Calculated properties

YCu2Sn [Fm-3m]; DFT-PBEsol; density of states within about 0.2 eV of the Fermi energy: 0.275 states/eV per atom; average Fermi velocity: 9.047 10⁵ m/s; polycrystalline shear modulus in the Voigt-Reuss-Hill approximation: 39.01 GPa; VRH-averaged elastic modulus E: 103.6 GPa; direction-averaged Drude plasma frequency: 5.806 eV; ρ × λ (directional average): 13.55 10⁻¹⁶ Ω m²
SrPt4Ag [F-43m]; PET-MAD-S 1.6 (machine-learned potential) (remark: without LO-TO splitting); highest Γ-point phonon frequency: 225 1/cm
HfZrCo2As2 [P-4m2]; DFT-PBEsol; mh* (harmonic average over directions): 1.183 m0; polycrystalline shear modulus in the Voigt-Reuss-Hill approximation: 90.09 GPa; VRH-averaged elastic modulus E: 229.7 GPa; elastic stiffness constant C11: 288.2 GPa; elastic stiffness constant C12: 116.7 GPa
Ti3Ir2NiSi3 [P-62m]; r2SCAN+rVV10; formation energy from the elements: -0.82 eV/atom
NiAl2 [P-62m], on the lattice of IrAl2; DFT (LDA); theoretical band gap: 0.00 eV
K2Li2ZrTe4 [C222]; HLE17; mh* (harmonic average over directions): 0.869 m0
InB4NSb4 [R3m]; DFT (LDA); V/N: 17.2 Å3/atom
Al4CuIr [I422]; DFT-PBEsol; incompressibility: 138 GPa
Y3B2 [R-3m]; LDA (VWN); theoretical band gap: 0.00 eV
HfIr3 [Pm-3m], +1.5% shear strain between [001] and [110]; PET-OMat-S (machine-learned potential); energy relative to the unstrained structure: 2.205 meV/atom; shearing stress (τ): 3.014 GPa
Sn3Ge8Pb [P3m1]; DFT (LDA); theoretical band gap: 0.00 eV
YTaAs [I4/mmm]; WC; theoretical band gap: 0.00 eV